Computed values

Sr2Au6AgZn (C2/m), neutral Au vacancy (site 1 of 2), 30-atom cell, from the pure elements | r2SCAN meta-GGA | energy of formation 0.61 eV
PdZrWSe6, W_{Se} (q = 0) center (site 6 of 6) in a sheet, pure-element reservoirs, 27-atom supercell | PET-OMAD-S (machine-learned potential) | energy of formation 4.30 eV
SrZrCu10 (Pmmm), V_{Cu} (q = 0) center (site 2 of 5), pure-element reservoirs, 24-atom supercell | DFT (PBEsol) | energy of formation 1.07 eV
In3PAs2 (P-3m1), As_{i} (q = 0) center, pure-element reservoirs, 24-atom supercell | PET-OMat-S (machine-learned potential) (remark: doubtful: a label or description may not fit the structure that was computed) | energy of formation 1.00 eV
ordered Cd0.75Zn0.25S (R3m), V_{Cd} (q = 0) center (site 1 of 3), pure-element reservoirs, 32-atom supercell | r2SCAN meta-GGA | energy of formation 4.37 eV
Mg6CrS8 (Fm-3m), neutral O interstitial, 30-atom cell, from the pure elements | OFR2 (remark: doubtful: it includes the strain energy of another functional's geometry) | energy of formation -1.12 eV
TiTaRu6 (P4/mmm), V_{Ta} (q = 0) center, pure-element reservoirs, 32-atom supercell | r²SCAN+SOC | energy of formation 3.70 eV
YCuP (P63/mmc), Cu_{P} (q = 0) center, pure-element reservoirs, 24-atom supercell | mBEEF (remark: doubtful: it includes the strain energy of another functional's geometry) | energy of formation 3.14 eV
Hf2ZrS4Se2, V_{Hf} (q = 0) center (site 2 of 2) in a sheet, pure-element reservoirs, 36-atom supercell | r2SCAN meta-GGA | energy of formation 8.33 eV
SrLaGa2 (P-1), Ga_{i} (q = 0) center, pure-element reservoirs, 32-atom supercell | r2SCAN meta-GGA | energy of formation 0.37 eV
CeAl2Ge2 (P-3m1), V_{Al} (q = 0) center, pure-element reservoirs, 30-atom supercell | PET-OMat-S (machine-learned potential) | energy of formation 0.73 eV
In6P3As2Sb (P1), P_{As} (q = 0) center (site 1 of 2), pure-element reservoirs, 36-atom supercell | r2SCAN meta-GGA | energy of formation 0.04 eV